Simulation summary

Formula & Symmetry & Theory & Result \\
\hline
Zr$_{2}$AmCeO$_{7}$ & Imma, #74 & r2SCAN+U & depth of the other spin channel's band edge below the valence band maximum 2.68 eV; opposite-spin conduction band edge above the CBM 1.33 eV \\
C7H6N2S2 & P21/c & r2SCAN+rVV10 shifted to the HSE06 gap & E$_{onset}$ (direct absorption, α = 1/μm) 3.68 eV; calculated blueshift of the absorption onset from the bandgap 0.18 eV; E$_{onset}$ (direct absorption, α = 10/μm) 3.73 eV; absorption coefficient at 589 nm from direct transitions 0.00 per μm; limiting efficiency of a 0.5-micrometre-thick solar cell based on the direct absorption spectrum 0.7 % \\